Computed values

| crystal | space group | case | method | remark | result | lab value |
|---|---|---|---|---|---|---|
| Hf2Ti2CN3 | R3m | -1% biaxial strain in the (0001) plane | AM05 | - | density of states within about 0.2 eV of the Fermi level 0.349 states/eV per atom | - |
| tetragonal NiLa2SiTe6 | P4/mmm, No. 123 | - | PW91 | - | density of states within about 0.2 eV of the Fermi level 0.549 states/eV per atom | - |
| Ru2Nb3N5 | R-3m | at 12 GPa | DFT (PBE) | - | density of states within about 0.2 eV of the Fermi level 0.361 states/eV per atom | - |
| rhombohedral YSc4N5 | R-3m, No. 166 | - | DFT (PBE) | - | density of states within about 0.2 eV of the Fermi level 0.026 states/eV per atom | - |
| LiNi | Pm-3m | - | PW91 | doubtful | density of states within about 0.2 eV of the Fermi level 0.777 states/eV per atom | - |
| monoclinic Mo5W2 | C2/m, No. 12 | uniaxial [001] strain of -0.5% | DFT (PBEsol) | - | density of states within about 0.2 eV of the Fermi level 0.567 states/eV per atom; energy relative to the unstrained cell 0.449 meV/atom; uniaxial stress, positive in tension -1.738 GPa | - |
| monoclinic CdMnSb2S2 | Pm, No. 6 | - | SCAN | - | density of states within about 0.2 eV of the Fermi level 0.387 states/eV per atom; spin polarisation near the Fermi level -12.63 %; largest spin moment on one atom 3.050 μB | - |
| CdGeSb4P2 | P-6m2 | at 3 GPa | DFT (PBEsol) | doubtful | density of states within about 0.2 eV of the Fermi level 0.384 states/eV per atom | - |
| calcite-type FeBO3 | R-3c | - | DFT (PBEsol) | not the ground state; doubtful | density of states within about 0.2 eV of the Fermi level 0.550 states/eV per atom; largest spin moment on one atom 3.736 μB | ordered moment 4.7 μB (for Fe, 77 K) |
| tantalum(IV) selenide (TaSe2) | - | two-dimensional (2D) nanosheet | PBE+rVV10L | - | density of states within about 0.2 eV of the Fermi level 0.808 states/eV per atom | - |
| rhombohedral silver bismuthate (AgBiO3) | R-3, No. 148 | under biaxial strain of -2.4% in the (0001) plane | RPBE | doubtful | density of states within about 0.2 eV of the Fermi level 0.193 states/eV per atom | - |
| tetragonal CuNaB2Te4 | I422, No. 97 | under 8 GPa | DFT (PBE) | - | density of states within about 0.2 eV of the Fermi level 0.145 states/eV per atom | - |
| hexagonal MoTaS2Se2 | P-6m2, No. 187 | under biaxial strain of +2.4% in the (0001) plane | r2SCAN+D3(BJ) | - | density of states within about 0.2 eV of the Fermi level 0.429 states/eV per atom; energy relative to the unstrained cell 17.54 meV/atom; mean in-plane stress, positive in tension 5.576 GPa | - |
| hexagonal BiGaFe3Y | P-6m2, No. 187 | - | DFT (r2SCAN) | not the ground state | density of states within about 0.2 eV of the Fermi level 0.455 states/eV per atom; spin polarisation near the Fermi level 10.76 %; largest spin moment on one atom 2.623 μB | - |
| Ge2SbGaTe5 | P3m1 | -2% biaxial strain in the (0001) plane | rev-vdW-DF2 | - | density of states within about 0.2 eV of the Fermi level 0.347 states/eV per atom; energy relative to the unstrained cell 5.419 meV/atom; mean in-plane stress, positive in tension -1.487 GPa | - |
| Ti3C2 MXene | P63/mmc, No. 194 | - | DFT (PBE) | doubtful | density of states within about 0.2 eV of the Fermi level 0.284 states/eV per atom | - |
| rhombohedral PtCu2 | R32, No. 155 | - | DFT (PBEsol) | - | density of states within about 0.2 eV of the Fermi level 0.510 states/eV per atom | - |
| VMo3P4 | Pmm2 | - | DFT (PBE) | - | density of states within about 0.2 eV of the Fermi level 0.560 states/eV per atom | - |
| hexagonal AlLiPI | P63mc, No. 186 | - | DFT (r2SCAN) | doubtful | density of states within about 0.2 eV of the Fermi level 0.065 states/eV per atom | - |
| A15 V3Ge | Pm-3n | -4.5% biaxial strain in the (001) plane | DFT (PBE) | - | density of states within about 0.2 eV of the Fermi level 0.870 states/eV per atom | - |
| orthorhombic VMoP2 | Imm2, No. 44 | lattice parameters set to NbVP2 values | DFT (PBEsol) | - | density of states within about 0.2 eV of the Fermi level 0.555 states/eV per atom; mean Fermi velocity 3.533 10⁵ m/s | - |
| TaNbCN | P3m1 | +0.5% uniaxial strain along [1-100] | DFT (PBEsol) | - | density of states within about 0.2 eV of the Fermi level 0.507 states/eV per atom; mean Fermi velocity 3.733 10⁵ m/s | - |
| tetragonal Al3W | I4/mmm, No. 139 | - | DFT (PBEsol) | - | density of states within about 0.2 eV of the Fermi level 0.668 states/eV per atom; mean Fermi velocity 3.781 10⁵ m/s | - |
| Sn5C4Ge | P3m1 | - | r2SCAN+rVV10 | doubtful | density of states within about 0.2 eV of the Fermi level 0.126 states/eV per atom | - |
| orthorhombic VTaTi2Si4 | Pmm2, No. 25 | under biaxial strain of +1.5% in the (001) plane | DFT (r2SCAN) | - | density of states within about 0.2 eV of the Fermi level 0.436 states/eV per atom | - |
| hexagonal CoRh | P-6m2, No. 187 | under biaxial strain of +3% in the (0001) plane | rev-vdW-DF2 | - | density of states within about 0.2 eV of the Fermi level 1.279 states/eV per atom; mean Fermi velocity 3.184 10⁵ m/s; spin polarisation near the Fermi level -5.74 %; largest spin moment on one atom 1.900 μB; energy relative to the unstrained cell 29.88 meV/atom; mean in-plane stress, positive in tension 11.87 GPa | - |
| hexagonal Ag4Zr3Ge2 | P-62m, No. 189 | under biaxial strain of -3% in the (0001) plane | DFT (r2SCAN) | - | density of states within about 0.2 eV of the Fermi level 0.362 states/eV per atom | - |
| orthorhombic PbCrO4 | Cmmm, No. 65 | under biaxial strain of +0.5% in the (001) plane | DFT (LDA) | - | density of states within about 0.2 eV of the Fermi level 0.405 states/eV per atom; spin polarisation near the Fermi level 92.26 %; largest spin moment on one atom 1.855 μB | - |
| Cd2AsCl | R-3m | - | DFT (PBEsol) | - | density of states within about 0.2 eV of the Fermi level 0.210 states/eV per atom; mean Fermi velocity 5.670 10⁵ m/s | - |
| tetragonal rutile vanadium(IV) oxide | - | uniaxial [001] strain of -3.6% | TPSS | - | density of states within about 0.2 eV of the Fermi level 0.446 states/eV per atom; spin polarisation near the Fermi level 99.86 %; largest spin moment on one atom 0.860 μB | - |
| monoclinic Si4C | C2/m, No. 12 | under 9 GPa | TPSS | - | density of states within about 0.2 eV of the Fermi level 0.090 states/eV per atom | - |
| PdPt2NiSi4 | Pm | +1.5% shear strain between [001] and [100] | DFT (r2SCAN) | - | density of states within about 0.2 eV of the Fermi level 0.260 states/eV per atom; energy relative to the unstrained cell 1.111 meV/atom; shear stress 1.673 GPa | - |